DFT results

With DFT (PBEsol), we obtain for B19 MoPt (uniaxial strain ∥ [001]: -1%) (remark: without LO-TO splitting) a highest-frequency Γ mode without LO–TO splitting of 233 cm-1.
With r2SCAN meta-GGA, we obtain for orthorhombic Pt3SiGe (space group Cmcm, orthorhombic) a ρ of 14.56 g cm⁻³, a mean NN distance of 2.495 Å, a unit-cell parameter a of 3.452 Å, a unit-cell edge length b of 12.08 Å, a cell length c of 7.503 Å and an average distance d_avg from Ge to the 7 nearest atoms of 2.630 Å.
With DFT (PBEsol), we obtain for Ca2YSe3 (space group C2/m) a density of states within about 0.4 eV of the Fermi energy of 0.299 states/eV per atom and a maximum zone-centre phonon frequency ω_max of the modelled cell of 223.6 cm-1.
Calculations on Rb2Mg2SbBi (space group P4mm) with DFT (PBEsol) yield a minimum optical phonon frequency ω_min at the Γ point (imaginary modes negative) of 57.39 cm-1.
With DFT (PBEsol), we obtain for cubic gold antimonide (AuSb) (space group Fm-3m, cubic) (remark: doubtful: two programs disagree under PBEsol) an electron-phonon interaction constant lambda of 0.807.
With SevenNet-l3i5 (machine-learned potential), we obtain for cubic titanium orthosilicate (TiSiO4) (space group F-43m, cubic) (remark: without LO-TO splitting) a highest-frequency Γ mode without LO–TO splitting of 1031 cm-1.
With r2SCAN meta-GGA, we obtain for monoclinic mercury(II) metavanadate (HgV2O6) (space group C2/m, monoclinic) a minimum optical phonon frequency ω_min at the Γ point (imaginary modes negative) of 73.51 cm-1.
Calculations on orthorhombic Pb4SnS3TeSe (space group Imm2, orthorhombic) with PET-OMat-S (machine-learned potential) yield a formation energy from the elements of -0.47 eV/atom.
Calculations on MgGe3O4 (space group I4mm) with optB88-vdW (remark: doubtful) yield a hole effective mass (harmonic mean over directions) of 1.899 m_e.
With SevenNet-0+D3(BJ) (machine-learned potential), we obtain for dehydroxylated pyrophyllite (Al2Si4O11) (space group P-1) (+0.75% biaxial strain in the (001) plane) a minimum optical phonon frequency ω_min at the Γ point (imaginary modes negative) of 81.11 cm-1.
Calculations on cubic intermetallic AlScIrPt (space group F-43m, cubic) with PET-MAD-S 1.6 (machine-learned potential) yield a formation energy from the elements of -1.12 eV/atom.
Calculations on TeO2 (space group Fdd2) (+1.5% shear strain between [100] and [010]) with DFT (PBEsol) (remark: doubtful: it relaxed to a cell whose proportions differ from the given one's by over 8%) yield a minimum optical phonon frequency ω_min at the Γ point (imaginary modes negative) of 139.3 cm-1.
With LDA (VWN), we obtain for tetragonal Zn2SO (space group P-4m2, tetragonal) (remark: doubtful: it includes the strain energy of another functional's geometry) a mixing enthalpy with respect to F-43m ZnS and F-43m ZnO of 103.5 meV/atom.
With DFT-LDA, we obtain for InGa3P2Sb2 (space group P-4m2) (-3% biaxial strain in the (001) plane) an average volume per atom of 24.1 Å³ per atom.
Calculations on Pb6CdSe7 (space group I4/mmm) with optB88-vdW yield a theoretical direct band gap of 0.563 eV.
With SevenNet-0 (machine-learned potential), we obtain for trigonal cesium indium molybdenum oxide (CsInMo2O8) (space group P-3m1, trigonal) an average volume per atom of 21.5 Å³ per atom.